Simulation summary

* ISbTe (C2/m): HSE06+D3(BJ) theoretical largest gap near E$_F$ 1.190 eV, theoretical HOMO-LUMO gap 1.190 eV [measured: ISbTe (phase not stated): optical gap = 1.25 eV (along c, light polarised E parallel to c)]